Calculations on Ru8Si7As (Pm-3m) with r2SCAN yield a centre of the filled Ru d states of -3.72 eV.
Calculations on Sc2YGe (Pnma) with r2SCAN (remark: the magnetic order is undecided) yield a net magnetic moment of 0.00 μB per atom.
Calculations on RuZr3B4 (Pmmm) with r2SCAN yield a density of 7.16 g/cm³, an energy above competing phases of 57 meV/atom, a cohesive energy of 6.94 eV/atom and a states at Fermi level of 0.22 per eV per atom.
Calculations on In2MoO3 (P3) with r2SCAN yield a density of 5.76 g/cm³, an energy above competing phases of 115 meV/atom, a cohesive energy of 4.62 eV/atom and a states at Fermi level of 0.06 per eV per atom.
Calculations on Si3PCl (Pmn21) with diffusion Monte Carlo on cohesion (with LDA's fixed nodes, against r²SCAN+rVV10) yield a correction by diffusion Monte Carlo to the cohesive energy of -0.13 eV per atom.
Calculations on V2PdAu2 (C2/m) (double counting: fixed, bands: pbesol, kelvin: 600) with PBEsol+DMFT at 600 K with a fixed double counting, paramagnetic yield a paramagnet's gap by DMFT of 0.0 eV, a mass enhancement by DMFT of 3.47, an electronic heat capacity coefficient γ by DMFT, per formula unit of 79.4 mJ/(mol K²), a paramagnet's largest lasting local moment along one axis by DMFT of 1.97 μB and a largest instantaneous local moment along one axis by DMFT of 2.65 μB.
With r2SCAN, we obtain for Be3MgO4 (Cc) a density of 3.06 g/cm³, an energy above competing phases of 82 meV/atom and a cohesive energy of 5.95 eV/atom.
With r²SCAN+rVV10, we obtain for TaSnCu2Te5 (P1) a density of 6.67 g/cm³, an energy above competing phases of 74 meV/atom, a cohesive energy of 3.84 eV/atom and a states at Fermi level of 0.31 per eV per atom.
With LDA, we obtain for ZnTc2W3Hf2 (P4/mmm) (compare: mixture) a volume in LDA of 15.81 Å³ per atom and a formation energy in LDA of -0.185 eV per atom.
With r2SCAN, we obtain for Sn5Pd4Fe2Ti2Zr3 (P42/nmc) a calculated band gap of 0.00 eV.
With r²SCAN+rVV10, we obtain for Mg3O2S (C2/m) a net magnetic moment of 0.00 μB per atom.
With r²SCAN+U, we obtain for VTi2O6 (Cc) a bulk modulus of 204 GPa.
Calculations on Mn3Fe (R-3m) with r2SCAN yield a volume of 12.8 Å³ per atom.
With a learned potential, on a structure that the potential relaxed and DFT didn't, we obtain for Sc3B4C (P2/m) a volume by a learned potential, on a structure that it relaxed and DFT didn't of 10.41 Å³ per atom, a formation energy by a learned potential, on a structure that it relaxed and DFT didn't of -0.758 eV per atom and an energy above rivals by a learned potential, on a structure that it relaxed and DFT didn't of 63 meV per atom.
With HSE06, we obtain for CdAg2SiSeS3 (Cm) a calculated least direct gap of 2.00 eV.
With r2SCAN, we obtain for MgLi14F16 (I4/mmm) a formation energy of -3.22 eV per atom.